| Formula | Symmetry | Case | Functional | Remark | Result |
|---|---|---|---|---|---|
| rhombohedral barium metatitanate | R3m, rhombohedral | nitrogen substituting for oxygen, atoms exchanged with reservoirs of the pure elements | rev-vdW-DF2 with HSE06 band edges | not checked against measurements | formation energy with Fermi level in mid gap 4.80 eV; most stable charge with Fermi level in mid gap -1 e |
| GaN (gallium mononitride) | - | complex formed by silicon substituting for gallium and manganese substituting for gallium, charge 0, Cs symmetry, local vibrational mode: the 7th highest of 8, in a phonon gap | r²SCAN | its lab check passed, but had no case like this | harmonic wavenumber 399 cm-1; harmonic wavenumber (³⁰Si in place of ²⁸Si at the defect's Si) 393 cm-1 |
| amorphous In-Ga oxide (In:Ga = 2:1) | - | Ga atom (bonded to 4 O; 3.47 Å from the defect) at interstitial H (charge +1; as a hydroxyl; nearest metals In at 2.5 Å, In at 2.6 Å, Ga at 2.6 Å, In at 3.0 Å and In at 3.3 Å) | r²SCAN | such values missed their lab check; a learned potential made the glass | quadrupole coupling C_Q of ⁷¹Ga 29.4 MHz; field-gradient asymmetry η 0.31 |
| bare zinc-blende ZnS(110) | - | surface Zn atom (bonded to 3 S, and to O of the adsorbate; 0.3 Å below the adsorbate-free surface's top heavy atom) beside intact adsorbed acetylacetone (enol), adsorbate coverage of 0.82 per nm² | r2SCAN ΔSCF on r2SCAN+rVV10 geometries | its lab check passed, but had no case like this; its calibration, in a metal, may not carry over | core-level Zn 2p3/2 binding energy (from the vacuum level of the adsorbate-free surface, calibrated to one measured line) 1027.26 eV |
| aqueous cleavage of the Ge-Si bond of Ge(OH)2-Si on an edge of a ten-atom cage cut from silicon and capped with H, as on a (100) face, with Si elsewhere (a cluster model of SiGe) by HF | - | plus 3 explicit H2O, etchant conc. 1 M, proceeding associatively | ωB97M-V/C-PCM//B3LYP-D4 | this method missed its lab check | Gibbs energy of the reactant complex relative to the separated reactants (25 °C) 10.9 kJ/mol; Gibbs energy of the first transition state relative to the separated reactants (Ge-F forms, 25 °C) 66.7 kJ/mol; Gibbs energy of the first intermediate relative to the separated reactants (adduct, 25 °C) 58.5 kJ/mol; Gibbs energy of the second intermediate relative to the separated reactants (with the bond broken and a new group on the center, 25 °C) 130.7 kJ/mol; Gibbs energy of the third transition state relative to the separated reactants (2 H transfers, 25 °C) 133.9 kJ/mol; Gibbs energy of the product complex relative to the separated reactants (25 °C) -5.1 kJ/mol |
| intermetallic Mo$_3$Al | Pm$\bar{3}$n, cubic | migration of the helium interstitial, exposed to helium at 1 bar, assuming the solute remains dilute and no compound precipitates | PBEsol + harmonic transition-state theory on rescaled r2SCAN geometries and vibrations | not checked against measurements | log10 of the permeability in atoms/(m s) (100 °C) -53.1; log10 of the permeability in atoms/(m s) (400 °C) -22.3; log10 of the permeability in atoms/(m s) (800 °C) -7.9 |
| the reaction CO2* → CO* + O* on Ir(100) | - | - | RPBE//rev-vdW-DF2 | the reactant is unbound in this method, so this means little; the top lies below the separated reactants or products | activation barrier from the adsorbed reactant -0.03 eV |
| GaP (gallium monophosphide) | F$\bar{4}$3m, cubic | As_Ga at the P core of the perfect 60° dislocation, Burgers vector 1/2⟨110⟩, line along ⟨110⟩, glide plane (111), core structure: glide set, with a 5/7 ring and a single period, one defect per 15.4 Å of line | r²SCAN | - | distance from As to its nearest atom (in the bulk, charge +1) 2.44 Å; Löwdin charge of As (in the bulk, charge +1) 0.32 e; Hirshfeld moment of As (in the bulk, charge +1) 0.10 μB |